DFT results

PBEsol+DMFT gives MoCaO₃ in I4/mcm a largest screened d-shell local moment in the paramagnetic phase of 0.620 μ_B, a largest unscreened (instantaneous) d-shell local moment of 1.794 μ_B and a quasiparticle mass renormalization of 1.630.

PBEsol+DMFT gives 1T-vanadium disulfide (-1.5% biaxial strain in (101̄0), no Poisson relaxation) a largest screened d-shell local moment in the paramagnetic phase of 0.346 μ_B, a largest unscreened (instantaneous) d-shell local moment of 1.815 μ_B and a quasiparticle mass renormalization of 1.346.

PBEsol+DMFT predicts that Ba4CuAgO8 in Cmmm has a largest screened d-shell local moment in the paramagnetic phase of 0.047 μ_B, a largest unscreened (instantaneous) d-shell local moment of 0.863 μ_B and a quasiparticle mass renormalization of 1.060.

PBEsol+DMFT gives MnFe4Ni15 in P4/mmm a largest screened d-shell local moment in the paramagnetic phase of 3.522 μ_B and a largest unscreened (instantaneous) d-shell local moment of 3.686 μ_B.

PBEsol+DMFT gives Al₂NiRu₄Ti in R3̄m a largest screened d-shell local moment in the paramagnetic phase of 0.132 μ_B, a largest unscreened (instantaneous) d-shell local moment of 1.518 μ_B and a quasiparticle mass renormalization of 1.269.

PBEsol+DMFT predicts that Mn₇Pd₃ in C2/m has a largest screened d-shell local moment in the paramagnetic phase of 3.391 μ_B and a largest unscreened (instantaneous) d-shell local moment of 3.584 μ_B.

PBEsol+DMFT gives Ni₄HfS₄ in I4̄2m (+1% biaxial strain in (110), no Poisson relaxation) a largest screened d-shell local moment in the paramagnetic phase of 0.666 μ_B, a largest unscreened (instantaneous) d-shell local moment of 1.060 μ_B and a quasiparticle mass renormalization of 4.216.

PBEsol+DMFT gives nickel carbide in R3̄c a largest screened d-shell local moment in the paramagnetic phase of 0.058 μ_B, a largest unscreened (instantaneous) d-shell local moment of 1.051 μ_B and a quasiparticle mass renormalization of 1.357.

PBEsol+DMFT predicts that RuTa₂ in C2/m (uniaxial strain ε = -2.4% along [100]) has a largest screened d-shell local moment in the paramagnetic phase of 0.101 μ_B, a largest unscreened (instantaneous) d-shell local moment of 1.520 μ_B and a quasiparticle mass renormalization of 1.064.

PBEsol+DMFT predicts that Cr2NiPt5 in I4/mmm has a largest screened d-shell local moment in the paramagnetic phase of 3.449 μ_B and a largest unscreened (instantaneous) d-shell local moment of 3.710 μ_B.

PBEsol+DMFT gives Pt₂Hf₂VS₁₀ in P3̄m1 a largest screened d-shell local moment in the paramagnetic phase of 1.133 μ_B, a largest unscreened (instantaneous) d-shell local moment of 2.006 μ_B and a quasiparticle mass renormalization of 1.963.

PBEsol+DMFT predicts that Ti₂CoTe₄ in C2/m has a largest screened d-shell local moment in the paramagnetic phase of 0.774 μ_B, a largest unscreened (instantaneous) d-shell local moment of 1.639 μ_B and a quasiparticle mass renormalization of 1.890.